- gas-phase DEA reaction XeF₄ + e⁻ → XeF₃ + F⁻: ωB97M-V//ωB97X-D3(BJ) (remark: not checked against measurements; unsure, as CCSD(T) disagrees) thermochemical onset at 0 K -1.19 eV
- the gas-phase ion-pair formation e⁻ + ZnH(NH2) → Zn(NH2)⁺ + H⁻ + e⁻: CCSD(T)//ωB97X-D3(BJ) (remark: not checked against measurements) thermochemical onset at 0 K 10.72 eV
- the gas-phase dissociative electron attachment e⁻ + PtOF2 → PtF2 + O⁻: B2GP-PLYP-D3(BJ)//ωB97X-D3(BJ) (remark: not checked against measurements) thermochemical onset at 0 K 1.08 eV
- gas-phase dissociative ionization e⁻ + AlF3(SMe2) → AlF3 + Me2S⁺ + 2 e⁻: PBE0-D3(BJ)//ωB97X-D3(BJ) (remark: not checked against measurements) thermochemical onset at 0 K 9.77 eV
- gas-phase dissociative ionization e⁻ + ZrCl4(NHMe2) → ZrCl3(NHMe2)⁺ + Cl + 2 e⁻: B2GP-PLYP-D3(BJ)//ωB97X-D3(BJ) (remark: not checked against measurements) thermochemical onset at 0 K 10.64 eV
- reaction MoOCl(g) + e⁻ → MoO⁺(g) + Cl(g) + 2e⁻: r2SCAN-D4//ωB97X-D3(BJ) (remark: not checked against measurements; a ground state's spin is unsure) thermochemical onset at 0 K 12.39 eV
- the gas-phase dissociative ionization e⁻ + InCl2(OEt) → InCl(OEt) + Cl⁺ + 2 e⁻: B2GP-PLYP-D3(BJ)//ωB97X-D3(BJ) (remark: not checked against measurements) thermochemical onset at 0 K 16.54 eV
- gas-phase dissociative electron attachment e⁻ + Al2Me6 → AlMe3⁻ + AlMe3: ωB97M-V//ωB97X-D3(BJ) (remark: not checked against measurements) thermochemical onset at 0 K 1.04 eV
- reaction RuBr₂(CO)(g) + e⁻ → RuBr₂⁻(g) + CO⁺(g) + e⁻: PBE0-D3(BJ)//ωB97X-D3(BJ) (remark: not checked against measurements) thermochemical onset at 0 K 12.92 eV
- gas-phase dipolar dissociation ZrCl₃(NC₄H₈) + e⁻ → ZrCl₃⁻ + NC₄H₈⁺ (rearranged) + e⁻, ligand: pyrrolidino: B2GP-PLYP-D3(BJ)//ωB97X-D3(BJ) (remark: not checked against measurements; a ground state's spin is unsure; spin-contaminated) thermochemical onset at 0 K 7.88 eV
- CO⁺ + PtBr₂ + 2e⁻ fragmentation channel of gas-phase PtBr₂(CO) under electron impact: r2SCAN-D4//ωB97X-D3(BJ) (remark: not checked against measurements) thermochemical onset at 0 K 15.64 eV
- the gas-phase dissociative ionization e⁻ + Hf(NH2)4 → Hf(NH2)3⁺ + NH2 + 2 e⁻: B2GP-PLYP-D3(BJ)//ωB97X-D3(BJ) (remark: not checked against measurements) thermochemical onset at 0 K 10.37 eV
- gas-phase dissociative ionization e⁻ + GeMe3Br → GeMe2Br⁺ + CH3 + 2 e⁻: r2SCAN-D4//ωB97X-D3(BJ) (remark: not checked against measurements) thermochemical onset at 0 K 10.04 eV
- reaction GeH₂Br₂(g) + e⁻ → GeHBr₂⁺(g) + H(g) + 2e⁻: ωB97M-V//ωB97X-D3(BJ) (remark: not checked against measurements) thermochemical onset at 0 K 11.24 eV
- gas-phase dissociative ionization e⁻ + B(SiMe3)Cl2 → B(SiMe3)Cl + Cl⁺ + 2 e⁻: PBE0-D3(BJ)//ωB97X-D3(BJ) (remark: not checked against measurements) thermochemical onset at 0 K 18.02 eV
- reaction InF(NH₂)(g) + e⁻ → InF⁻(g) + NH₂(g): CCSD(T)//ωB97X-D3(BJ) (remark: not checked against measurements) thermochemical onset at 0 K 0.57 eV